Calculated properties

Task: estimate the DFT (PBE) result for strontium zirconate [R3m].
Answer: density ρ 5.154 g/cc, mean nearest-neighbour (NN) spacing 2.185 Å, lattice parameter a 5.895 Å, lattice parameter c 7.286 Å and mean Zr-site bond distance (CN = 6) 2.094 Å
When SrZrO3 (Pnma) is measured, the density is 5.48 g/cm³.